Neutral Rh on the Sn site (next to 5 Ca, 2 Pd, 1 Rh and 4 Sn) in Ca₂RhPdSn₄ (space group Amm2, orthorhombic) (32-atom cell, from the pure elements) was studied in r2SCAN, where its formation energy E_f equals 0.71 eV.
A neutral Zr vacancy (site 1 of 2) in Zr6GaAl (space group P-6m2) (24-atom cell, from the pure elements) was studied in r2SCAN, where its formation energy E_f equals 1.89 eV.
A neutral In interstitial in BaAu₂In (space group R3̄m, rhombohedral) (32-atom cell, from the pure elements) was studied in r2SCAN, where its formation energy E_f equals 0.56 eV.
The neutral Se vacancy (site 5 of 6) in PdZrMoSe₆ (space group Cm, monoclinic) (27-atom cell, from the pure elements) was studied in r2SCAN (remark: doubtful: it includes the strain energy of another functional's geometry), where its formation energy E_f equals 1.82 eV.
Within SevenNet-l3i5 (machine-learned potential), neutral Si on the Co site (next to 2 Hf and 6 Si) in Hf₃Co₂Ni₂Si₅ (space group Pmm2, orthorhombic) (24-atom cell, from the pure elements) is found to have a formation energy E_f of 1.47 eV.
The neutral Ba vacancy (12-fold site) in Ba₂Ta₂O₇ (space group Cmcm, orthorhombic) (44-atom cell, from the pure elements) was studied in vdW-DF-cx (remark: doubtful: it includes the strain energy of another functional's geometry), where its formation energy E_f equals 9.64 eV.
The neutral Nb vacancy in Ta₃Nb₃Pt₂ (space group R32, rhombohedral) (32-atom cell, from the pure elements) was studied in r2SCAN+SOC (remark: doubtful: it includes the strain energy of another functional's geometry), where its formation energy E_f equals 2.45 eV.
Within PET-OMat-S (machine-learned potential), neutral Co on the Si site in CoNi₃Si₈ (space group Fmmm, orthorhombic) (24-atom cell, from the pure elements) is found to have a formation energy E_f of 0.55 eV.
A neutral Zr vacancy in Ra2ZrSnO6 (space group Fm-3m) (40-atom cell, from the pure elements) was studied in mBEEF, where its formation energy E_f equals 16.94 eV.
Within HSE06, a neutral Te vacancy (site 1 of 5) in Mg4CdTe5 (space group R3m) (30-atom cell, from the pure elements) is found to have a formation energy E_f of 3.58 eV.
Neutral Sc on the Al site in LaScAl₂ (space group Fm3̄m, cubic) (32-atom cell, from the pure elements) was studied in SevenNet-0 (machine-learned potential), where its formation energy E_f equals 0.81 eV.
A neutral P vacancy in Ga2PAs (space group P21/m) (32-atom cell, from the pure elements) was studied in PBEsol+D3 (remark: doubtful: it includes the strain energy of another functional's geometry), where its formation energy E_f equals 2.19 eV.
Within mBEEF, the neutral O interstitial in CdZn₇S₇Se (space group P3m1, trigonal) (48-atom cell, from the pure elements) (remark: doubtful: it includes the strain energy of another functional's geometry) is found to have a formation energy E_f of -0.23 eV.
A neutral Sc vacancy (13-fold site) in Sc8Se (space group P-62m) (27-atom cell, Se-rich) was studied in LDA (remark: doubtful: it includes the strain energy of another functional's geometry), where its formation energy E_f equals 1.90 eV.
A neutral Sc-on-Pt antisite (site 2 of 4) in Ca2ScPt7P3 (space group I-4m2) (26-atom cell, from the pure elements) was studied in PBEsol, where its formation energy E_f equals 0.59 eV.
Within r2SCAN, a neutral S-on-Cu antisite in Tl2Cu2ZrS4 (space group C2/m) (27-atom cell, from the pure elements) is found to have a formation energy E_f of 1.58 eV.
The neutral Co vacancy in ErCoGa₅ (space group P4/mmm, tetragonal) (28-atom cell, from the pure elements) was studied in MACE-MPA-0 (machine-learned potential), where its formation energy E_f equals 1.59 eV.
Neutral Si on the Ge site (site 2 of 6) in Ge₁₁Si (space group P1, triclinic) (36-atom cell, Ge-rich) was studied in HSE06 (remark: doubtful: it includes the strain energy of another functional's geometry), where its formation energy E_f equals -0.02 eV.
Within LAK, the neutral Si vacancy (site 2 of 2) in SnGeSi₂O₈ (space group P2, monoclinic) (24-atom cell, from the pure elements) (remark: doubtful: it includes the strain energy of another functional's geometry) is found to have a formation energy E_f of 13.99 eV.
Neutral Ti on the Sb site (next to 2 Pt and 8 Ti) in Ti₁₀PtSb₅ (space group I422, tetragonal) (32-atom cell, from the pure elements) was studied in HSE06 (remark: doubtful: it includes the strain energy of another functional's geometry), where its formation energy E_f equals 1.07 eV.
Within PBEsol+D3(BJ), the neutral Se vacancy (site 2 of 3) in CdHgSSe (space group P3m1, trigonal) (36-atom cell, from the pure elements) (remark: doubtful: it includes the strain energy of another functional's geometry) is found to have a formation energy E_f of 2.09 eV.
Neutral Y on the In site in Y₂ScInO (space group P4/mmm, tetragonal) (30-atom cell, from the pure elements) was studied in MACE-MPA-0 (machine-learned potential), where its formation energy E_f equals 2.72 eV.
Within MACE-MPA-0 (machine-learned potential), neutral Au on the Mg site (site 2 of 5) in Mg₁₂AuIn₃ (space group P4/mmm, tetragonal) (32-atom cell, from the pure elements) is found to have a formation energy E_f of -0.74 eV.
Within r2SCAN, the neutral Al vacancy (site 1 of 5) in InAl₅Sb₆ (space group P3m1, trigonal) (48-atom cell, from the pure elements) (remark: doubtful) is found to have a formation energy E_f of 2.74 eV.